[r²SCAN with spin–orbit coupling] tetragonal InZn2AgTe4 in #121, conduction electrons: highest power factor over relaxation time (300 K) = 1.2 ×10¹⁰ W/(m K² s), highest power factor over relaxation time (600 K) = 5.8 ×10¹⁰ W/(m K² s), highest power factor over relaxation time (900 K) = 17 ×10¹⁰ W/(m K² s)
[r2SCAN meta-GGA] cubic Cr4InAgSe8 in #216: calculated least direct gap = 0.36 eV